Computed values

r2SCAN+rVV10 gives La8Ge3SbTe4 in R-3m an elongation of the equilibrium crystal shape of 1.01, a Wulff shape flatness of 1, an area fraction of the dominant facet family in the Wulff shape of 100 %, an area-averaged γ of the equilibrium crystal shape (ECS) of 0.70 J/m², an E$_{form}$ (5 nm NP) of -1.348 eV/atom and a Wadell sphericity of the Wulff polyhedron of 0.81. r2SCAN predicts that Y2Ag5 in Ibam has an elongation of the equilibrium crystal shape of 1.06, a Wulff shape flatness of 1.006, an area fraction of the dominant facet family in the Wulff shape of 24 %, an area-averaged γ of the equilibrium crystal shape (ECS) of 1.03 J/m², an E$_{form}$ (5 nm NP) of -0.066 eV/atom and a Wadell sphericity of the Wulff polyhedron of 0.96.